First-principles data

With SevenNet-0 (machine-learned potential), we obtain for LaY2AlO6 (space group Cmc21) a S-wave velocity of the polycrystalline material of 3.154 km s⁻¹ and a θ_D from elastic constants of 434.4 K.
With PET-OMAD-S (machine-learned potential), we obtain for InAl5P5As (space group R3, no. 146) a S-wave velocity of the polycrystalline material of 3.506 km s⁻¹ and a θ_D from elastic constants of 418.2 K.
With MACE-MPA-0 (machine-learned potential), we obtain for Ni3Mg2CaH9 (space group P-3m1, no. 164) a S-wave velocity of the polycrystalline material of 3.311 km s⁻¹ and a θ_D from elastic constants of 552.5 K.
Calculations on ZnCd3Te3Se (space group Amm2, no. 38) with PET-OMAD-S+D3(BJ) (machine-learned potential) yield a S-wave velocity of the polycrystalline material of 1.586 km s⁻¹ and a θ_D from elastic constants of 171.2 K.
With PET-MAD-S 1.6 (machine-learned potential), we obtain for Sn2InAlSr2 (space group P6_3mc, no. 186) a S-wave velocity of the polycrystalline material of 2.203 km s⁻¹ and a θ_D from elastic constants of 233.2 K.
With SevenNet-l3i5 (machine-learned potential), we obtain for InAlGa2O6 (space group R3, no. 146) a S-wave velocity of the polycrystalline material of 3.753 km s⁻¹ and a θ_D from elastic constants of 572.0 K.
Calculations on InGaAl2Se6 (space group R3) with LDA yield a S-wave velocity of the polycrystalline material of 2.309 km s⁻¹ and a θ_D from elastic constants of 277.3 K.
With MACE-MPA-0 (machine-learned potential), we obtain for Fe6Ni2AsP3 (space group Pm) a S-wave velocity of the polycrystalline material of 2.749 km s⁻¹ and a θ_D from elastic constants of 408.8 K.